r2SCAN predicts that the (001) face of BaSrRu4As4 [P4/mmm] (another cut) has a surface energy of 0.90 J/m2.
r2SCAN+U gives Ba6VMo5O24 [P-1] a density of 4.80 g/cm³ and an energy above competing phases of 38 meV/atom.
r2SCAN predicts that the (20-21) face of LaP (lanthanum phosphide) [P6_3/mmc] has a surface energy of 0.89 J/m2.
r2SCAN predicts that Cs2LiAlAs2 [Ibam] has a bulk modulus of 19 GPa.